At the r2SCAN+rVV10 on r2SCAN geometries level, an extra Co atom in amorphous SiO2 of ordinary density, built by bond switching (Fermi level at mid-gap) (remark: not checked against measurements; the glass is a bond-switching model) shows an energetically favored charge state of 1 e. At the r2SCAN+rVV10 level, the reaction O-H* + Ti(NMe2)4 → O-Ti(NMe2)3* + HNMe2 (first ligand exchange) on hydroxylated bixbyite In2O3(111) (3.4 bridging OH nm⁻²) (1.78 nm² cell) (remark: this method missed its lab check on barriers; a barrierless path may exist; a lower path may exist; other bonds change too) shows an activation barrier relative to the adsorbed state of 0.43 eV, a transition state energy with respect to the isolated reactants of -1.32 eV, a backward barrier from the adsorbed products of 1.27 eV and an overall activation energy, largest rise from any state to a later one, with desorption included of 0.69 eV. At the ωB97M-V/SMD//B3LYP-D4 level, Si-N bond scission by aqueous H3PO4 in SiF3-NHSiH3 (a model cluster for Si3N4) (4 further explicit waters, etchant at 1 mol/L, associative path) (remark: this method missed its lab check) shows an activation free energy from the separated reactants to the first transition state (Si–O bond formation) at 25 °C of 21.5 kJ mol⁻¹, a Gibbs energy change from the separated reactants to the first intermediate (adduct) at 25 °C of -1.5 kJ mol⁻¹, a ΔG of TS2 vs. separated reactants (H transfer, 25 °C) of 20.1 kJ mol⁻¹, a free energy of intermediate 2 (an adduct) with respect to the isolated reactants at 25 °C of -8.5 kJ mol⁻¹, a Gibbs energy ΔG of transition state 3 (silicon–oxygen bond formation) at 25 °C with respect to the reactants at infinite separation of 8.3 kJ mol⁻¹ and a free energy of adduct intermediate IM3 with respect to the isolated reactants at 25 °C of -39.7 kJ mol⁻¹. At the r2SCAN on HSE06 geometries level, the N-Si pair (NO–SiLa) in hexagonal La2O3 in No. 164 (charge +3, spin 1/2, on the O site with 4 La at a mean 2.39 Å, about C1 symmetry, nucleus: Si with 3 O at 1.63 to 1.64 Å and 1 N at 1.82 Å, part of the defect, 1.82 Å from the atom with the most spin) (remark: the isotropic part lacks core polarization) shows a ²⁹Si Fermi contact term of 26.9 MHz and an anisotropic ²⁹Si hyperfine constant b (A∥ = a + 2b) of -1.02 MHz.